DFT results

tetragonal Pd₂PtAl₃ in P4/mmm by r²SCAN → dip position in the reflection spectrum 520 nm, reflectance at the dip 24 %
orthorhombic Mo₂Rh₅Ir in Amm2 by r²SCAN → number of 4d electrons per molybdenum atom in filled states 5.1, occupied Mo 4d band center relative to the Fermi level -3.42 eV, number of 4d electrons per rhodium atom in filled states 8.2, occupied Rh 4d band center relative to the Fermi level -3.44 eV, number of 5d electrons per iridium atom in filled states 7.8, occupied Ir 5d band center relative to the Fermi level -3.86 eV
cubic In₃Si₂₃ in Pm3̄n by r²SCAN → C11 150 GPa, C12 55.6 GPa, C44 55.5 GPa
tetragonal PdCuAu₂ in P4/mmm by r²SCAN → absorption cross section per unit volume of a small sphere in water from 400 to 700 nm 23 μm²/μm³, absorption cross section per unit volume of a small sphere in water from 700 to 1350 nm 4.2 μm²/μm³
KAmHfZrO6 in Cm by r²SCAN → magnetization 0.50 T
rhombohedral Sc₈N₅ in R3̄m by r²SCAN → shear modulus G 69.4 GPa, E 175 GPa, Poisson's ratio 0.26, mass density 3.77 g/cm³, bulk modulus 121 GPa, universal anisotropy index (5G_V/GR + KV/KR − 6) 2.0
tetragonal iron monoboride in I4₁/amd by r²SCAN → imaginary dielectric function ε2 (interband only) at 3 eV 13, imaginary dielectric function ε2 (interband only) at 5 eV 8.9
rhombohedral Sc₄Rh₂PdIn in R3̄m by r²SCAN → real dielectric function ε1(633 nm) -1.0, imaginary part of the dielectric constant at a wavelength of 633 nm 6.7